First-principles data

1. Si: silicon with 4 C added, structure eb903f: r²SCAN energy from the start 0.49 eV